Formula & Case & Functional & Remark & Segregation energy from a substitutional site in bulk Mo (negative if bound) (most stable site) [eV] \\
\hline
Mg impurity at the coincidence interface of (110)-oriented Mo and (0001)-oriented Ru & one solute atom per 1.05 nm², matched at 15:16 surface cells, rotated by 24.7°, Ru strained by 3% and 0.9% & DFT-r2SCAN & not checked against measurements; an idealized interface, with no sites tried inside the Ru & -0.40 \\